First-principles data

Formula, Symmetry, System, Method, Remark, Theoretical band gap [eV]
Sc2InN3, Immm, under 15 GPa, GLLB-SC, -, 2.68
Ti4Cd3, P6/mmm, -, HSE06, -, 0.00
PtNiAl2, Cm, -, HSE06, -, 0.00
BaLaTi2O6, P4/mmm, -, PBEsol, -, 0.00
TaNb2S6, Cm, -, rVV10, -, 0.00
Ba4PI2Br3, Cm, -, r²SCAN0, -, 3.29
Cs2Al2P2S, C2/m, -2% biaxial strain parallel to (001), HSE12s+SOC, -, 2.51
NiSnO3, R3c, -, HLE16, not the ground state, 1.28
ZnTaNO2, I4/mcm, -, HSE06, -, 1.31
Ti3RuCN3, Pmm2, -, HSE06, -, 0.00
Ti3TaGa2N2, P3m1, -, r2SCAN, -, 0.00
Ti2SSe3, P-3m1, -, SOGGA11, -, 0.00
HfZr2Rh, P4/mmm, -, HISS, -, 0.00
Pd2AuIn2, P3m1, -, PBEsol, -, 0.00
Ta2Se3, P21/m, +1.2% biaxial strain parallel to (100), HSE06, -, 0.00
Cs2Pb2STe2, C2/m, -, HSE06, -, 1.35